Computed values

NaAlTe$_{2}$ [I4/mcm, #140] (+4.5% axial strain in the [100] direction) was studied in PBE+D4, where its electron effective mass equals 0.28 m_0.
Ga$_{2}$AlN$_{3}$ [P$\bar{3}$m1, #164] (under 8 GPa pressure) was studied in r2SCAN, where its electron effective mass equals 0.30 m_0.
Within PBEsol, Al$_{2}$Ga$_{4}$P$_{3}$As$_{3}$ [P1, #1] (uniaxial [010] strain of -3%, laterally clamped) (remark: doubtful) is found to have an electron effective mass of 0.38 m_0.
lanthanum lutetium oxide (LaLuO$_{3}$) [C2/m, #12] (+1% axial strain in the [100] direction) was studied in PBEsol, where its electron effective mass equals 1.18 m_0.
Within r2SCAN, Ta$_{3}$VO$_{10}$ [Amm2, #38] (remark: doubtful) is found to have an electron effective mass of 2.30 m_0.
Ba$_{4}$HfZr$_{3}$O$_{12}$ [Im$\bar{3}$m, #229] (biaxial ε$_{∥}$ = -2%, (001) plane) was studied in LDA, where its electron effective mass equals 0.45 m_0.
InAlO$_{3}$ [R32, #155] was studied in mBJ, where its electron effective mass equals 0.35 m_0.
Within optB88-vdW, CuGaSiO₄ [Cc, no. 9] ((001) biaxial strain, ε = +3%) is found to have an electron effective mass of 1.46 m_0.
Within GLLB-SC, CdHgZnTe$_{3}$ [Imm2, #44] is found to have an electron effective mass of 0.04 m_0.
Ba$_{3}$Si$_{6}$N$_{4}$O$_{9}$ [P3, #143] was studied in PBEsol, where its electron effective mass equals 0.43 m_0.
Within PBE, MgZrTa$_{2}$O$_{8}$ [Cm, #8] (biaxial ε$_{∥}$ = +3%, (001) plane) is found to have an electron effective mass of 1.58 m_0.
WTeO$_{6}$ [I4/m, #87] was studied in PBE, where its electron effective mass equals 0.32 m_0.
SiWO$_{5}$ [Pm, #6] (biaxial ε$_{∥}$ = +1%, (001) plane) was studied in PBE (remark: doubtful), where its electron effective mass equals 1.97 m_0.
magnesium metasilicate (MgSiO$_{3}$) [C2/m, #12] was studied in PBEsol, where its electron effective mass equals 0.42 m_0.
Within PBEsol, AuSi$_{2}$N$_{3}$ [Cmc2$_{1}$, #36] (biaxial ε$_{∥}$ = +2.4%, (100) plane) is found to have an electron effective mass of 1.12 m_0.
Within PBE, Li$_{2}$SbNbO$_{6}$ [R$\bar{3}$, #148] (-1% axial strain in the [11$\bar{2}$0] direction) (remark: doubtful) is found to have an electron effective mass of 0.70 m_0.